Calculated properties

Task: estimate the r2SCAN result for Nb2W4Mo3 in P-3m1.
Answer: density of states within about 0.2 eV of the Fermi energy 0.438 states/eV per atom

Q: What does PBEsol give for Ni₂Rh₇ in P3̄1m, no. 162?
A: The density of states within about 0.2 eV of the Fermi energy is 1.672 states/eV per atom, the spin polarisation of the electronic states near the Fermi level is 0.49 %, the Voigt–Reuss–Hill shear modulus is 144.4 GPa, the Young's modulus E in the Hill approximation is 369.1 GPa, the elastic modulus C11 is 498.1 GPa and the elastic modulus C12 is 190.3 GPa.

Task: estimate the HSE06 result for Ta5CN4 in R-3m (at 4.5 GPa).
Answer: density of states within about 0.2 eV of the Fermi energy 0.318 states/eV per atom

Task: estimate the r2SCAN result for Au₄B in R3̄m, no. 166.
Answer: density of states within about 0.2 eV of the Fermi energy 0.328 states/eV per atom

Q: What does PBEsol give for Co4NiPd3 in R-3m?
A: The density of states within about 0.2 eV of the Fermi energy is 1.082 states/eV per atom, the spin polarisation of the electronic states near the Fermi level is -74.06 % and the largest local spin magnetic moment μ_spin is 1.908 Bohr magnetons.

Q: What does r2SCAN give for Fe₂Si in P3̄m1, no. 164 (biaxially strained by +0.5% in the (0001) plane) (remark: doubtful)?
A: The density of states within about 0.2 eV of the Fermi energy is 0.360 states/eV per atom, the spin polarisation of the electronic states near the Fermi level is 66.32 % and the largest local spin magnetic moment μ_spin is 2.756 Bohr magnetons.

Q: What does LDA give for Al₂Co in Fm3̄m, no. 225?
A: The density of states within about 0.2 eV of the Fermi energy is 0.608 states/eV per atom, the Fermi velocity averaged over the Fermi surface is 5.791 10⁵ m/s, the Voigt–Reuss–Hill shear modulus is 55.47 GPa, the Young's modulus E in the Hill approximation is 146.1 GPa, the elastic modulus C11 is 215.8 GPa and the elastic modulus C12 is 91.96 GPa.

Task: estimate the HSE06 result for Ti3HfCN3 in P4/mmm.
Answer: density of states within about 0.2 eV of the Fermi energy 0.294 states/eV per atom, Voigt–Reuss–Hill shear modulus 200.6 GPa, Young's modulus E in the Hill approximation 489.1 GPa, elastic modulus C11 593.4 GPa, elastic modulus C12 157.2 GPa and elastic modulus C13 140.7 GPa

Task: estimate the r2SCAN result for CMnNb in P6̄2m, no. 189.
Answer: density of states within about 0.2 eV of the Fermi energy 0.552 states/eV per atom

Task: estimate the r2SCAN result for C₃CrTaW₂ in R3m, no. 160.
Answer: density of states within about 0.2 eV of the Fermi energy 0.523 states/eV per atom

Q: What does v2-sregTM give for Ni₇Rh in Fm3̄m, no. 225 ((001) biaxial strain, ε∥ = -2.4%, ε⊥ = 0)?
A: The density of states within about 0.2 eV of the Fermi energy is 1.311 states/eV per atom, the spin polarisation of the electronic states near the Fermi level is -64.24 % and the largest local spin magnetic moment μ_spin is 0.801 Bohr magnetons.

Task: estimate the MS2 result for NiS₃Sr in P6₃/mmc, no. 194.
Answer: density of states within about 0.2 eV of the Fermi energy 0.182 states/eV per atom